Computed values

Compound, System, Functional, Remark, Result
gaseous MoCl3(OiPr), name: trichloro(isopropoxo)molybdenum, G0W0@ωB97X-D3(BJ)//ωB97X-D3(BJ), not checked against measurements, "ionization energy of occupied level 19, counted from the highest, degenerate levels grouped 16.5 eV; ionization energy of occupied level 20, counted from the highest, degenerate levels grouped 17.2 eV; ionization energy of occupied level 21, counted from the highest, degenerate levels grouped 20.2 eV; ionization energy of occupied level 22, counted from the highest, degenerate levels grouped 23.3 eV; ionization energy of occupied level 23, counted from the highest, degenerate levels grouped 24.5 eV; ionization energy of occupied level 24, counted from the highest, degenerate levels grouped 25.3 eV"
an N dangling bond (backed by two Si) near the interface of Si3N4 on the polar faces of Al0.25Ga0.75N, "4.8 Å into the amorphous Si3N4 from interface 2, the N face, (000-1), of Al0.25Ga0.75N against Si3N4, total charge 0, reaction: N-H → bare N + H on a nearby anion", HISS, one path at one site in one model; not checked against measurements, energy of the initial state relative to the neutral passivated site alone 0.23 eV; energy of the transition state relative to the neutral passivated site alone 0.51 eV; energy of the final state relative to the neutral passivated site alone 0.02 eV
the product complex of the gas-phase ligand exchange Pt(CH3)2(cod) + Al(C2H5)3 → Pt(C2H5)(CH3)(cod) + Al(C2H5)2(CH3), "singlet; cod: 1,5-cyclooctadiene", r2SCAN-D4//ωB97X-D3(BJ), not checked against measurements, ΔH_298 with respect to the isolated reactants -57.2 kJ/mol
the reaction 2 Ni(EtCp)2(g) + 3/2 [AlCl3]2(g) + 5/2 H2(g) → Ni2Al3(s) + 4 cyclo[C(CHCH3)CHCHCHCH](g) + 9 HCl(g), -, optB88-vdW//rev-vdW-DF2, "this method missed its lab check, putting depositions too far uphill", reaction energy without zero-point or thermal corrections 11.31 eV; Gibbs free energy change at 200 °C for gaseous reactants and products each at 1 bar 5.81 eV; Gibbs free energy change at 300 °C for gaseous reactants and products each at 1 bar 4.79 eV; Gibbs free energy change at 400 °C for gaseous reactants and products each at 1 bar 3.77 eV